Simulation summary

the Σ99 (771)[1-10] symmetric tilt grain boundary in fcc Ag was studied in LAK + Landauer transport (remark: the same calculation in r2SCAN missed its lab check; a lower structure may exist; may depend on the cell's size; the boundary changed form in its last relaxation), where its area-specific resistance equals 0.157 fΩ m², its average electron reflection coefficient equals 12.5 % and its Landauer G/A equals 0.7935 ×10¹⁵ S/m².
the fcc Cu(111) / fluorite AuAl2(110) junction (written bottom/top, 14:3 surface unit cells matched, mismatch strain up to 1.5%, each crystal twisted by 4° from the previous one (close-packed rows)) was studied in PBEsol + SOC + Landauer transport (remark: the same calculation in r2SCAN missed its lab check on sharp joins of pure metals; an idealized interface), where its area-specific resistance equals 0.725 fΩ m², its mean electron reflectance for upward incidence from the lower Cu equals 53.7 %, its mean electron reflection probability for incidence from the upper AuAl2 equals 21.3 % and its Landauer G/A equals 0.5169 ×10¹⁵ S/m².
the bcc Mo(110) / 7 atomic planes of hcp Ru(0001) / bcc Mo(110) junction (listed from the bottom up, matched at 14:15:14 surface cells, strained by up to 1.8%, each crystal's close-packed rows turned from the last one's by 11° then 11°) was studied in r²SCAN + Landauer transport (remark: this method missed its lab check on sharp joins of pure metals; an idealized interface), where its area-specific resistance equals 1.48 fΩ m², its average electron reflection coefficient equals 63.4 % and its Landauer G/A equals 0.4287 ×10¹⁵ S/m².
Within PBEsol + Landauer transport, the Σ13 (320)[001] symmetric tilt grain boundary in bcc W (remark: the same calculation in r2SCAN missed its lab check) is found to have an area-specific resistance of 1.02 fΩ m², an average electron reflection coefficient of 48.2 % and a Landauer G/A of 0.4737 ×10¹⁵ S/m².